Simulation summary

We ran r²SCAN+rVV10 on a surface Al atom (bonded to 9 Al, and to O of the adsorbate; 0.1 Å above the adsorbate-free surface's top heavy atom) beside reacted RuO4 (split into O3Ru (on Al) and O (on Al)) on clean Al(111) (coverage = 0.91/nm2) (remark: other products may be lower) and found that its Al-Al bond length (min) is 2.81 Å, its largest bond length d(Al–Al) is 2.88 Å and its surface–adsorbate Al–O bond length is 1.87 Å.